LAK on r2SCAN geometries run on a-InGaZnO4 at a low density of 5.24 g/cm³, O atom (bonded to 1 In and 2 Ga; 3.45 Å from the defect) at an O vacancy (charge 0; the missing O was bonded to 1 In and 2 Zn; nearest metals Zn at 1.6 Å, In at 1.8 Å, Zn at 2.1 Å, Zn at 3.8 Å and In at 4.0 Å) (remark: such values missed their lab check; a learned potential made the glass) finished: oxygen-17 quadrupolar coupling C_Q = -5.03 MHz